r2SCAN run on AgCuPtZn(110) slab (Pmm2), t_film = 8.9 Å finished: mean nearest-neighbour (NN) spacing = 2.602 Å, height difference between the highest and lowest nuclei in the film = 7.072 Å, shortest interatomic distance = 2.554 Å
vdW-DF2 run on rock-salt SbY, neutral lithium interstitial, simulation box of 32 atoms finished: electronic density of states near the Fermi level (within about 0.4 eV) = 0.169 states/eV per atom
HSE06 run on Al2NP (P3m1), (11-20) surface, 5.2 Å film finished: theoretical bandgap energy = 2.28 eV
rev-vdW-DF2 run on PtSeS (P3m1) finished: electronic density of states near the Fermi level (within about 0.4 eV) = 0.224 states/eV per atom